Within HSE06, Mg2La3Ag [P4/mmm] is found to have a DOS within ~0.4 eV of EF of 0.828 states/eV per atom.
Within HSE06, the (001) facet of monoclinic TlZnCl3 [#12] (thickness t = 19.4 Å) is found to have a mean NN distance of 2.442 Å and a shortest interatomic distance of 2.216 Å.
The (11-20) facet of trigonal MgYAu2Zn2 [#164] (thickness t = 8.9 Å) was studied in HSEsol, where its vacuum work function equals 4.21 eV.
The (11-20) surface of CoAl3 [P-3m1] (8.4 Å film) was studied in HSE06 (remark: doubtful: it includes the strain energy of another functional's geometry), where its surface energy γ equals 1.32 J/m2.